First-principles data

RPBE//rev-vdW-DF2 gives CH3O adsorbed on ethylbenzene-precovered Ru(0001) (1.3 PhEt/nm²) (1.59 nm² cell, PhEt: ethylbenzene) (remark: the same calculation in rev-vdW-DF2 missed its lab check on clean surfaces; the clean surface's cell may differ in width) an adsorption energy difference from the bare surface (positive if weaker) of 0.17 eV.

RPBE//rev-vdW-DF2 gives MoH2Cp2 adsorbed on Mo(110) precovered with 11.4 O per nm² (1.75 nm² cell) (remark: the same calculation in rev-vdW-DF2 missed its lab check on clean surfaces; an adsorbed state may be short-lived; it may split as it lands; the layer has a lower arrangement that the search missed; it binds differently on the clean surface) an adsorption energy difference from the bare surface (positive if weaker) of 1.48 eV.